Relaxed structures from a DFT study of interstitial H near the interface of SiO2 on Si(111)

They can include metastable forms and reference structures, such as a clean host or a free molecule. Learned potentials proposed many of the starting structures, and made any amorphous part.

A periodic cell (H7O85Si182, charge -1), relaxed in HSE06:
274
Lattice="11.5491 0 0 0 13.3358 0 -0.2515 0.7446 30.4363" pbc="T T T"
Si 9.525 3.604 0.576
Si 7.579 0.189 0.65
Si 11.429 0.274 0.69
Si 1.947 3.443 0.747
Si 0.016 6.876 0.688
Si 3.724 6.927 0.677
Si 9.577 10.246 0.659
Si 1.841 10.271 0.72
Si 5.59 10.306 0.679
Si 3.762 0.38 0.782
Si 5.665 3.585 0.825
Si 7.609 6.837 0.846
Si 7.581 9.153 1.346
Si 7.632 2.446 1.411
Si 11.449 2.495 1.447
Si 1.834 12.512 1.441
Si 1.884 5.712 1.467
Si 5.634 5.814 1.55
Si 9.603 5.792 1.484
Si 3.736 9.133 1.509
Si 11.482 9.115 1.465
Si 5.65 12.499 1.501
Si 9.525 12.462 1.458
Si 3.81 2.488 1.757
Si 7.614 9.149 3.748
Si 7.64 2.46 3.794
Si 11.468 2.484 3.822
Si 1.869 5.769 3.835
Si 9.586 5.794 3.838
Si 11.473 9.126 3.821
Si 1.842 12.491 3.811
Si 9.541 12.472 3.816
Si 5.673 5.817 3.888
Si 3.769 9.138 3.856
Si 5.682 12.484 3.854
Si 3.788 2.478 4.045
Si 9.552 1.357 4.614
Si 7.632 4.692 4.588
Si 11.49 4.688 4.647
Si 1.846 8.006 4.608
Si 5.708 8.049 4.626
Si 9.533 8.033 4.593
Si 3.754 11.371 4.629
Si 7.617 11.355 4.598
Si 11.47 11.36 4.594
Si 1.821 1.355 4.664
Si 5.738 1.352 4.677
Si 3.774 4.714 4.72
Si 1.837 1.355 7.019
Si 5.732 1.354 7.021
Si 9.558 1.361 6.976
Si -0.056 4.698 6.996
Si 3.785 4.711 7.048
Si 7.642 4.703 6.951
Si 1.86 8.022 6.963
Si 5.718 8.049 6.984
Si 9.552 8.036 6.967
Si 3.771 11.373 6.989
Si 7.636 11.358 6.962
Si 11.475 11.364 6.954
Si 1.84 10.246 7.747
Si 7.648 0.233 7.782
Si 11.462 0.235 7.787
Si 3.782 0.257 7.792
Si 1.856 3.584 7.796
Si 5.73 3.59 7.764
Si 9.556 3.589 7.75
Si -0.064 6.928 7.763
Si 3.789 6.94 7.781
Si 7.631 6.921 7.769
Si 5.706 10.271 7.767
Si 9.559 10.257 7.766
Si 1.868 3.593 10.143
Si 5.746 3.594 10.11
Si 9.568 3.599 10.1
Si -0.04 6.933 10.123
Si 3.798 6.933 10.128
Si 7.641 6.929 10.135
Si 1.841 10.244 10.101
Si 5.716 10.273 10.123
Si 9.572 10.266 10.133
Si -0.08 13.576 10.144
Si 7.647 13.573 10.136
Si 3.79 0.264 10.159
Si -0.073 2.476 10.887
Si 3.817 2.513 10.904
Si 7.663 2.464 10.893
Si 1.884 5.815 10.93
Si 5.711 5.803 10.918
Si 9.584 5.825 10.885
Si 3.778 9.163 10.876
Si 7.644 9.164 10.905
Si 1.853 12.455 10.897
Si 5.716 12.484 10.948
Si -0.071 9.142 10.952
Si 9.549 12.477 10.975
Si -0.058 2.492 13.229
Si 7.687 2.469 13.242
Si 9.623 5.837 13.229
Si 3.766 9.159 13.213
Si 1.853 12.443 13.247
Si 3.842 2.547 13.255
Si 1.902 5.819 13.294
Si 5.716 5.796 13.28
Si -0.075 9.126 13.328
Si 7.666 9.163 13.26
Si 5.717 12.49 13.319
Si 9.538 12.495 13.352
Si 1.906 1.373 13.851
Si 7.705 4.705 13.936
Si 5.707 8.057 13.915
Si 5.744 1.411 14.044
Si -0.027 4.698 14.043
Si 9.598 1.404 14.132
Si 1.887 8.036 14.083
Si 9.532 8.015 14.133
Si -0.091 11.363 14.092
Si 3.78 11.351 14.059
Si 3.8 4.732 14.213
Si 7.615 11.354 14.159
Si 1.956 1.37 16.137
Si 5.701 8.058 16.221
Si 7.765 4.691 16.251
Si 5.756 1.433 16.395
Si 0.038 4.822 16.383
Si 1.813 7.979 16.434
Si 3.739 11.335 16.42
Si 9.636 1.468 16.533
Si 9.595 7.905 16.515
Si 11.411 11.361 16.457
Si 7.598 11.337 16.561
Si 3.828 4.746 16.674
Si 3.825 13.595 17.033
Si 7.497 6.854 17.087
Si 1.771 10.209 17.148
Si 0.082 13.639 17.053
Si 1.83 3.488 17.152
Si 5.891 3.678 17.187
Si 5.616 10.171 17.234
Si 7.658 13.644 17.159
Si 9.709 3.764 17.281
Si 3.854 7.09 17.292
Si 9.513 10.131 17.27
Si -0.018 6.91 17.446
H 3.766 13.646 18.512
O 0.517 0.484 18.645
O 6.898 6.574 18.629
O 1.533 3.011 18.731
O 7.475 0.471 18.791
O 6.344 3.936 18.773
O 1.611 10.161 18.784
O 9.846 4.061 18.919
O 4.159 7.508 18.894
O 5.402 9.854 18.862
O 9.501 9.937 18.919
Si 1.18 1.656 19.54
Si 6.686 5.293 19.613
Si 4.668 8.756 19.824
H 1.624 5.815 19.965
O 8.03 11.671 20.185
Si 8.053 13.276 20.18
O 2.51 1.08 20.257
Si 9.663 4.855 20.33
Si 1.767 9.554 20.26
O 8.094 5.245 20.406
Si 8.971 10.375 20.37
O 9.547 13.816 20.398
O 0.876 8.216 20.469
O 3.337 9.318 20.545
O 5.401 5.408 20.617
O 10.72 6.078 20.588
O 0.122 1.939 20.728
Si 0.71 6.625 20.775
O 5.662 8.455 21.095
O 8.102 9.252 21.135
O 1.296 10.688 21.303
O 10.215 10.698 21.32
O 7.18 13.83 21.385
Si 10.686 0.879 21.453
O 4.732 1.369 21.526
O 9.843 3.894 21.6
Si 3.138 1.441 21.685
O -0.049 12.897 21.866
Si -0.014 11.295 21.993
O 2.679 2.932 22.126
Si 6.786 9.134 22.063
Si 5.169 5.519 22.212
O 1.212 6.461 22.343
Si 5.998 0.859 22.37
O 3.858 6.41 22.625
O 6.307 10.575 22.622
O 6.594 6.094 22.682
H 10.027 8.148 22.723
O 10.118 1.639 22.773
O 2.634 13.761 22.848
Si 10.379 3.237 22.947
O 5.093 4.105 23.001
O 0.382 3.497 23.194
H 10.418 7.988 23.334
O 5.563 12.94 23.256
O 6.529 1.982 23.384
Si 2.416 6.265 23.401
Si 1.938 3.376 23.5
O 7.147 8.373 23.469
O -0.007 10.902 23.547
Si 6.018 11.54 23.874
O 2.437 4.788 24.037
Si 7.023 6.86 24.014
Si 5.929 3.278 24.102
O 9.674 3.872 24.242
Si 2.231 0.695 24.397
O 2.267 2.286 24.644
O 8.408 6.254 24.628
O 2.164 7.185 24.727
O 0.716 13.582 24.66
O 7.171 4.032 24.773
O 4.786 11.051 24.792
O 7.303 11.737 24.854
H 9.813 13.102 24.896
Si 0.676 10.607 24.963
O 2.263 10.869 24.968
Si 8.598 4.696 25.084
O 5.788 6.609 25.055
O 4.945 2.894 25.326
O 0.481 9.06 25.301
O 3.269 13.245 25.352
Si 3.515 11.661 25.577
Si 11.075 13.072 25.629
Si 1.387 7.904 25.95
O -0.024 11.567 26.059
Si 7.515 11.941 26.446
Si 5.72 6.244 26.633
O 8.994 4.612 26.65
Si 5.067 3.246 26.897
O 0.3 7.102 26.88
O 8.913 11.257 26.889
O 7.509 13.501 26.855
O 10.943 13.992 26.939
O 5.804 4.683 27.026
O 2.455 8.486 27.027
O 7.006 7.023 27.171
O 3.741 11.452 27.17
O 4.338 6.737 27.267
O 6.34 11.215 27.251
O 5.903 2.097 27.646
O 3.631 3.316 27.606
O 10.902 3.16 27.812
O 10.617 9.345 27.791
O 1.55 1.794 27.915
O 8.473 2.365 27.857
Si 9.378 3.684 27.917
Si 3.703 8.042 27.949
Si 7.272 1.32 27.955
Si -0.046 1.672 28.04
Si 10.896 7.752 28.027
O 4.823 9.197 27.951
Si 4.985 10.798 27.978
O 9.454 7.025 28.052
Si 9.3 10.244 28.084
Si 7.965 7.602 28.291
O 8.062 9.212 28.264
Si 2.679 2.633 28.701
O 9.19 4.411 29.354
O 9.464 11.084 29.45
O 7.233 0.721 29.451
O 11.092 1.081 29.485
O -0.003 7.561 29.49
O 3.304 7.709 29.471
O 5.055 11.283 29.506
O 3.49 1.564 29.619
O 1.982 3.809 29.59
O 7.3 7.191 29.684
H 1.611 10.986 29.665
H 5.263 4.325 29.78

A periodic cell (H6O85Si182), relaxed in r2SCAN:
273
Lattice="11.5491 0 0 0 13.3358 0 -0.2515 0.7446 30.4363" pbc="T T T"
Si 9.544 3.621 0.501
Si 7.625 0.196 0.632
Si 11.435 0.255 0.695
Si 1.961 3.423 0.699
Si 0.031 6.878 0.693
Si 3.753 6.932 0.725
Si 9.579 10.238 0.668
Si 1.847 10.255 0.715
Si 5.6 10.315 0.689
Si 3.786 0.364 0.762
Si 5.667 3.58 0.793
Si 7.626 6.838 0.838
Si 7.581 9.147 1.349
Si 7.65 2.456 1.362
Si 11.452 2.492 1.402
Si 1.896 5.693 1.449
Si 1.849 12.499 1.43
Si 9.615 5.784 1.467
Si 3.744 9.141 1.529
Si 11.485 9.108 1.471
Si 9.535 12.446 1.481
Si 5.682 12.507 1.489
Si 5.657 5.8 1.554
Si 3.815 2.475 1.731
Si 7.632 2.442 3.762
Si 11.454 2.462 3.792
Si 1.855 5.738 3.822
Si 9.573 5.764 3.825
Si 7.596 9.122 3.753
Si 11.458 9.101 3.826
Si 9.525 12.44 3.835
Si 1.831 12.464 3.808
Si 5.677 12.464 3.85
Si 5.666 5.788 3.892
Si 3.753 9.121 3.871
Si 3.775 2.453 4.023
Si 1.804 1.333 4.648
Si 9.536 1.335 4.597
Si 7.621 4.662 4.585
Si 11.474 4.657 4.639
Si 1.827 7.974 4.604
Si 5.688 8.02 4.631
Si 9.515 8 4.588
Si 7.595 11.321 4.615
Si 11.457 11.331 4.603
Si 3.743 11.351 4.637
Si 5.726 1.333 4.659
Si 3.757 4.684 4.712
Si 1.804 1.32 7.011
Si 5.699 1.313 7.007
Si 9.523 1.32 6.963
Si 3.749 4.667 7.043
Si 7.609 4.656 6.95
Si 11.458 4.653 6.993
Si 1.821 7.975 6.962
Si 5.676 8.002 6.992
Si 9.515 7.985 6.964
Si 3.736 11.331 7.002
Si 7.59 11.302 6.986
Si 11.44 11.318 6.966
Si 9.52 3.541 7.749
Si 3.746 0.219 7.79
Si 11.428 0.195 7.777
Si 1.818 3.546 7.802
Si 5.691 3.544 7.76
Si 3.744 6.892 7.785
Si 7.59 6.873 7.769
Si 11.445 6.879 7.768
Si 1.802 10.194 7.755
Si 5.654 10.212 7.804
Si 9.521 10.198 7.775
Si 7.61 13.523 7.771
Si 5.687 3.53 10.106
Si 9.511 3.533 10.101
Si 3.731 6.87 10.136
Si 7.577 6.864 10.138
Si 11.45 6.87 10.135
Si 1.779 10.175 10.114
Si 9.514 10.183 10.148
Si 7.593 13.507 10.123
Si 11.419 13.517 10.135
Si 1.813 3.544 10.157
Si 5.632 10.191 10.176
Si 3.736 13.543 10.161
Si 7.6 2.395 10.887
Si 11.42 2.416 10.888
Si 3.757 2.457 10.912
Si 5.643 5.737 10.915
Si 9.518 5.759 10.885
Si 3.676 9.072 10.947
Si 7.577 9.088 10.934
Si 1.797 12.391 10.893
Si 5.661 12.419 10.945
Si 9.497 12.401 10.943
Si 1.82 5.766 10.963
Si 11.423 9.067 10.985
Si 7.605 2.379 13.234
Si 11.42 2.402 13.23
Si 9.522 5.75 13.23
Si 1.786 12.362 13.242
Si 3.765 2.483 13.266
Si 5.626 5.718 13.275
Si 1.826 5.762 13.347
Si 3.619 9.042 13.312
Si 7.559 9.079 13.298
Si 5.653 12.411 13.31
Si 9.477 12.391 13.306
Si 11.398 9.043 13.381
Si 1.838 1.291 13.852
Si 7.602 4.614 13.933
Si 5.657 1.329 14.044
Si -0.113 4.625 14.016
Si 5.59 7.963 13.952
Si 3.715 11.269 14.044
Si 9.52 1.281 14.079
Si 9.445 7.924 14.136
Si 11.389 11.29 14.104
Si 3.724 4.669 14.246
Si 7.558 11.284 14.155
Si 1.724 7.919 14.309
Si 1.892 1.265 16.135
Si 7.641 4.576 16.243
Si 5.524 7.969 16.259
Si 5.65 1.339 16.391
Si -0.098 4.54 16.353
Si 3.692 11.226 16.384
Si 9.542 1.231 16.451
Si 9.343 7.854 16.524
Si 11.35 11.275 16.472
Si 7.546 11.257 16.554
Si 3.748 4.715 16.723
Si 1.596 7.855 16.804
Si 3.741 13.475 17.044
Si 1.805 3.388 17.141
Si 9.544 3.456 17.145
Si 7.308 6.741 17.088
Si 0.036 13.544 17.095
Si 5.771 3.576 17.211
Si 5.592 10.103 17.206
Si 1.716 10.189 17.219
Si 7.539 13.542 17.155
Si 9.454 10.066 17.313
Si 11.062 6.555 17.484
Si 3.731 7.065 17.498
H 3.684 13.518 18.523
O 6.77 6.497 18.648
O 1.546 2.962 18.726
O 0.513 13.767 18.672
O 9.686 3.554 18.8
O 6.211 3.844 18.797
O 5.498 9.858 18.848
O 1.715 10.525 18.825
O 7.362 13.777 18.779
O 10.45 6.062 18.997
O 9.498 9.803 18.95
O 4.08 7.613 19.062
Si 1.204 1.61 19.548
Si 6.647 5.189 19.615
Si 9.697 4.83 19.815
Si 4.705 8.893 19.896
O 8.135 11.678 20.098
Si 8.047 13.281 20.138
O 8.142 5.07 20.233
O 9.511 0.595 20.28
O 2.539 1.067 20.279
H 1.222 6.218 20.287
Si 1.925 10.038 20.34
Si 9.056 10.39 20.39
O 1.056 8.708 20.599
O 3.489 9.717 20.585
O 0.154 1.968 20.709
O 5.462 5.375 20.708
O 5.715 8.562 21.138
O 10.425 4.508 21.227
Si 0.727 7.247 21.224
O 10.374 10.789 21.208
O 8.192 9.347 21.272
O 1.415 11.242 21.295
Si 10.549 1.086 21.408
O 7.196 13.73 21.4
O 4.785 1.407 21.527
H 10.832 7.209 21.488
Si 3.188 1.484 21.692
Si -0.005 11.535 22.018
O 2.759 3.002 22.086
Si 6.814 9.269 22.123
O 11.192 13.113 22.105
Si 5.303 5.587 22.303
Si 6.064 0.926 22.378
O 9.888 2.155 22.439
Si 10.482 3.669 22.627
O 1.483 7.039 22.646
O 6.337 10.742 22.6
O 6.744 6.189 22.71
O 4.05 6.543 22.733
O 2.658 13.835 22.872
O 0.444 3.561 23.129
O 5.186 4.203 23.128
O 6.693 2.108 23.264
Si 2.005 3.478 23.446
O 5.61 13.1 23.379
O 0.061 10.916 23.497
Si 2.649 6.452 23.579
O 7.072 8.524 23.556
O 9.717 4.42 23.825
Si 6.063 11.656 23.902
O 2.481 4.906 23.964
Si 6.095 3.319 24.128
Si 7.025 6.996 24.074
Si 2.277 0.803 24.427
O 2.331 2.407 24.618
O 8.404 6.474 24.75
O 0.762 13.694 24.711
O 7.339 4.088 24.793
O 4.837 11.14 24.811
H 9.868 13.141 24.829
Si 0.747 10.641 24.926
O 2.32 10.979 24.934
O 7.369 11.782 24.863
Si 8.724 4.889 24.991
O 2.477 7.214 25.006
O 5.765 6.654 25.061
O 5.137 2.801 25.325
O 0.631 9.08 25.259
O 3.315 13.349 25.387
Si 3.56 11.756 25.59
Si 11.1 13.104 25.613
O 0.004 11.587 26.006
Si 1.51 7.987 26.052
O 9.274 4.647 26.498
Si 7.57 12.013 26.454
Si 5.705 6.264 26.64
O 7.565 13.586 26.815
Si 5.1 3.215 26.891
O 0.378 7.165 26.903
O 8.966 11.325 26.899
O 10.898 13.976 26.948
O 5.76 4.693 26.993
O 7.027 6.987 27.178
O 2.483 8.642 27.176
O 3.778 11.501 27.177
O 4.349 6.8 27.302
O 6.388 11.315 27.28
O 3.619 3.237 27.515
O 5.921 2.123 27.741
O 8.473 2.492 27.741
O 10.968 3.139 27.842
Si 9.47 3.744 27.835
O 10.651 9.386 27.777
Si 7.337 1.387 27.939
O 1.56 1.7 27.922
O 9.489 7.055 28.02
Si 10.93 7.792 28.025
Si 3.768 8.121 28.009
O 4.919 9.25 27.971
Si 5.032 10.861 27.987
Si -0.041 1.627 28.054
Si 9.322 10.273 28.072
O 8.078 9.233 28.195
Si 7.991 7.62 28.266
Si 2.698 2.58 28.66
O 9.235 4.479 29.273
O 7.389 0.754 29.424
O 11.069 1.029 29.488
O 2.01 3.772 29.543
O 0.014 7.59 29.494
O 3.381 7.755 29.522
O 9.461 11.084 29.459
O 5.062 11.336 29.522
O 3.534 1.539 29.594
H 5.242 4.34 29.749
O 7.329 7.224 29.669
H 1.62 10.95 29.658
